Compound & Symmetry & Functional & Minimum direct gap minus fundamental gap from HSE06 with spin-orbit coupling [eV] & SOC-induced band gap narrowing (HSE06) [eV] \\
\hline
TlAgSe & P4/nmm & HSE06 with spin-orbit coupling & 0.43 & 0.10 \\